First-principles data

We ran PBEsol ΔSCF on r2SCAN+rVV10 geometries on a Cl atom (bonded to Mo, and to Al of the surface; Cl-Mo 2.46 Å, Cl-surface Al 2.31 Å; one of 2 alike) of intact adsorbed MoOCl4 on bare NiAl(110) (coverage 1.08 per nm²) (remark: not checked against measurements; may be in another magnetic state; at best metastable, as a reacted form is lower) and found that its Cl 2p3/2 binding energy plus the adsorbate-free surface's work function minus the 2p3/2 binding energy of Cl bonded to Mo in gaseous MoOCl₄ is -2.24 eV.

When breakdown of Al(CH₃)I₂ already adsorbed on Al-terminated θ-CuAl₂(001) into co-products AlI₂* and CH₃* is calculated with optB88-vdW//rev-vdW-DF2 (remark: the same calculation in rev-vdW-DF2 missed its lab check), the reaction barrier measured from the adsorbed reactant is 0.81 eV and the apparent activation barrier, referenced to the gas-phase reactant is -1.23 eV.

We ran r2SCAN+rVV10//rev-vdW-DF2 on H abstraction from adsorbed AlH₃(N(CH₃)₃), giving AlH₂(N(CH₃)₃)* + H*, on Al/Co-terminated CoAl(110) (remark: this method puts whole depositions too far uphill; the slab's lower magnetic state isn't used) and found that its reaction energy for separately adsorbed reactants and products is -0.28 eV.

We ran HSE06-D3(BJ)//r2SCAN+rVV10 on the reaction O-SiH2(NEt2)* + NH2 → O-SiH(NEt2)* + NH3 (hydrogen abstraction by a radical; following O-H* + SiH2(NEt2)2 → O-SiH2(NEt2)* + HNEt2; the grafted Si is bonded to one O of the surface) on α-cristobalite SiO₂(101) with a single-silanol surface concentration of 4.9 × 10¹⁴ cm⁻² (slab area 1.63 nm² per cell) and found that its lowest unoccupied energy level of the product slab with respect to vacuum, without any gaseous by-product is -2.42 eV.

When the Co + Sr system (two neutral atoms in free space) (head-on approach along the lowest potential curve found, at the stated c.m. energy) is calculated with scalar-relativistic r2SCAN (remark: not checked against measurements; r2SCAN's free Co atom has a configuration that isn't the lowest in CCSD(T)), the apsis of the collision at 1 eV is 1.793 Å, the apsis of the collision at 3 eV is 1.633 Å, the apsis of the collision at 10 eV is 1.439 Å, the apsis of the collision at 30 eV is 1.240 Å and the apsis of the collision at 100 eV is 1.003 Å.

When Heusler InTiNi₂ (at the r2SCAN equilibrium geometry) is calculated with PBEsol + Boltzmann transport with a constant mean free path (remark: the same calculation in r2SCAN missed its lab check; the lattice has imaginary phonons at 295 K in one or more functionals; the mean Hall coefficient's sign depends on the scattering that is assumed), the ordinary RH (295 K, B → 0) is 0.048 ×10⁻¹⁰ m³/C.

We ran a collision-limit estimate on ωB97M-V//PBE0-D3(BJ) on the gas-phase reaction GeH → Ge + H (remark: not checked against measurements) and found that its upper limit of log10 k∞ (k∞ in s⁻¹) at 200 °C is -15.2, its upper limit of log10 k∞ (k∞ in s⁻¹) at 300 °C is -9.9 and its upper limit of log10 k∞ (k∞ in s⁻¹) at 400 °C is -6.2.

We ran HSE06 on r2SCAN geometries on an In atom (bonded to 6 O; 2.92 Å from the defect) at an O vacancy holding two H (charge 0; as two H on metals; the missing O was bonded to 2 In and 1 Ga; nearest metals Ga at 1.8 Å, In at 2.3 Å, Zn at 2.8 Å, In at 2.9 Å and Zn at 3.5 Å) in amorphous InGaZnO4 (cooled at 270 K/ps) (remark: such values missed their lab check, which had only other elements; a learned potential made the glass; includes a lasting rearrangement of the glass) and found that its ¹¹⁵In nuclear quadrupole coupling constant (C_Q) is -159 MHz.

When gaseous Al(nBu)Cl2 (name: butyldichloroaluminium) is calculated with binary-encounter-Bethe (BEB) theory on Hartree-Fock orbitals with an ωB97M-V threshold (remark: not checked against measurements), the total electron-impact ionization cross section at the peak is 18.9 Å² and the electron energy at the peak of the ionisation cross section is 72 eV.

When the reaction cyclo[C(CH(CH3)2)CH2CH2C(CH3)CHCH]* → cyclo[C(CH(CH3)2)CHCH2C(CH3)CHCH]* + H* on Ru(10-11) is calculated with rev-vdW-DF2 (remark: this method missed its lab check; the top lies below the separated reactants or products), the reaction barrier measured from the adsorbed reactant is -0.02 eV and the apparent activation barrier, referenced to the gas-phase reactant is -2.95 eV.

We ran scalar-relativistic LDA on the Pd + Te system (two neutral atoms in free space) (head-on approach along the lowest potential curve found, at the stated c.m. energy) (remark: not checked against measurements) and found that its apsis of the collision at 1 eV is 1.856 Å, its apsis of the collision at 3 eV is 1.792 Å, its apsis of the collision at 10 eV is 1.653 Å, its apsis of the collision at 30 eV is 1.464 Å, its apsis of the collision at 100 eV is 1.215 Å and its apsis of the collision at 300 eV is 0.971 Å.

When MoCl5 adsorbed on a full inhibitor layer of bis(dimethylamino)dimethylsilane (bound by SiMe2(NMe2)2 + H* → SiC4H12N* + C2H7N; 3.1 per nm²), less one molecule per cell, on amorphous Ta₂O₅ surface with an OH density of 4.7 nm⁻² (simulation cell cross-section 1.27 nm²) is calculated with HSE06-D3(BJ)//r2SCAN+rVV10 (remark: not checked against measurements; one patch of a glass that a learned potential made; the adsorbed precursor is ionized, so this holds only at about one per cell; the slab has a lower form), the energy change on adsorption of the intact molecule (negative if bound) is -0.95 eV.

We ran r2SCAN+rVV10 on the reaction [C5H9O2]* + MoO2Cl2 → Cl* + [C5H9O2]MoO2Cl* at a full inhibitor layer of pivalic acid (bound by tBuCOOH + OH* → C5H9O2* + H2O; 3.6 per nm²) on amorphous Al2O3 with 7.2 OH per nm² (1.11 nm² cell) (remark: an unconfirmed saddle; one patch of a glass that a learned potential made; the slab has a lower form) and found that its Bader atomic charge of the Al atom taking part in the reaction, at the transition state is 2.58 e, its Bader atomic charge of the O atom taking part in the reaction, at the transition state is -1.38 e, its Bader atomic charge of the Mo atom taking part in the reaction, at the transition state is 2.46 e and its Bader atomic charge of the Cl atom taking part in the reaction, at the transition state is -0.46 e.

We ran r2SCAN+rVV10 on a 3-atom molybdenum nucleus on clean WC(0001) (W-terminated) (most stable configuration found, no reaction with the surface) (remark: this method missed its lab check) and found that its Eb = [n E_adatom/slab − E_cluster/slab − (n − 1) E_slab]/n is 0.27 eV, its energy cost of splitting off one atom as an isolated adatom is 0.60 eV, its energy per atom relative to the bulk metal is 1.14 eV and its cohesive energy per atom of the adsorbed cluster, including its bonding to the surface, vs. free atoms (positive = bound) is 4.84 eV.

We ran B2GP-PLYP-D3(BJ)//ωB97X-D3(BJ) on the gas-phase dissociative ionization e⁻ + TiCp2Cl2 → TiCpCl2⁺ + Cp + 2 e⁻ (remark: not checked against measurements) and found that its thermochemical threshold Eth(0 K) is 10.35 eV.

We ran LDA on r2SCAN+rVV10 geometries on a wurtzite ZnO(0001) capacitor with short-circuited Al(111) electrodes (8 cation planes thick, fcc Al strained to fit the film, single domain) (remark: the same calculation in HSE06 missed its lab check; an electrode reconstructed; an interface reacted; sensitive to the k-mesh; carriers spilled into the film in r2SCAN+rVV10, so barriers and fields reflect a pinned band edge, not the interface) and found that its φBn at the interface where P points from the electrode into the film is -0.72 eV, its Schottky barrier for electrons ΦBn (P toward the contact) is -0.70 eV, its hole Schottky barrier height with polarization pointing away from the interface is 1.47 eV and its hole barrier height for polarization directed toward the interface is 1.45 eV.

When HF on clean Si₀.₅Ge₀.₅(100)-p(2×2) with buckled dimers (coverage 0.82 × 10¹⁴ cm⁻², molecular state) is calculated with r2SCAN+rVV10 (remark: this method missed its lab check; one random arrangement of the alloy), the E_ads (negative for stable adsorption) is -0.35 eV.

We ran r2SCAN+rVV10 on tricarbonyl(trimethylenemethane)ruthenium adsorbed on a full inhibitor layer of butanethiol (bound by BuSH → C4H9S* + ½ H2; 5.4 per nm²), less one molecule per cell, on clean Pt(111) surface (simulation cell cross-section 1.67 nm²) and found that its smallest adsorbate–inhibitor H–H separation is 2.27 Å, its elevation of the precursor's Ru above the highest non-hydrogen atom of the undisturbed layer is 1.2 Å and its net Bader charge on the adsorbed molecule is -0.01 e.

We ran rev-vdW-DF2 on the S interstitial defect inside an unsupported 2H-WS₂ monolayer with 4% in-plane biaxial tensile strain and found that its favored charge state with the Fermi energy at the gap centre is 0.00 e.

We ran rev-vdW-DF2 on the surface reaction CH₂CO(a) → CH₂(a) + CO(a) on Si-terminated MnP-structured RhSi(011) (axes b < a < c) (remark: this method missed its lab check) and found that its reaction barrier measured from the adsorbed reactant is 0.93 eV and its apparent activation barrier, referenced to the gas-phase reactant is -0.77 eV.

We ran r2SCAN + a Boltzmann size-effect model on 4H-Ag in P63/mmc ((10-11) top surface, current in that plane and perpendicular to [-12-10], single crystal with fully diffuse surfaces) (remark: not checked against measurements) and found that its ρ(295 K) of a square wire, w = h = 5 nm is 22.2 μΩ cm, its ρ(295 K) of a square wire, w = h = 10 nm is 11.9 μΩ cm and its ρ(295 K) of a square wire, w = h = 20 nm is 6.72 μΩ cm.

When the gas-phase reaction e + GeCl(NH₂)₂ → Ge(NH₂)₂ + Cl⁺ + 2e is calculated with r2SCAN-D4//ωB97X-D3(BJ) (remark: not checked against measurements), the thermochemical threshold Eth(0 K) is 15.25 eV.

When SiCl(CH₃)₂* → SiClCH₃* + CH₃* on Ir(111) is calculated with harmonic transition-state theory on r2SCAN+rVV10//rev-vdW-DF2 (remark: the same calculation in rev-vdW-DF2 missed its lab check on barriers), the log10 of the forward rate constant in s⁻¹ at 200 °C is 7.8, the log10 of the forward rate constant in s⁻¹ at 300 °C is 8.6, the log10 of the forward rate constant in s⁻¹ at 400 °C is 9.1 and the log10 of the reverse rate constant in s⁻¹ at 300 °C, per site at unit coverages is 4.6.

When an In atom (bonded to 6 O; 3.88 Å from the defect) at interstitial H (charge +1; as a hydroxyl; nearest metals In at 2.5 Å, In at 2.6 Å, In at 2.9 Å, In at 3.1 Å and In at 3.3 Å) in In₂O₃ with an amorphous structure is calculated with LAK on r2SCAN geometries (remark: such values missed their lab check, which had only other elements; a learned potential made the glass; the structure isn't a minimum in HSE06), the ¹¹⁵In nuclear quadrupole coupling constant (C_Q) is -110 MHz.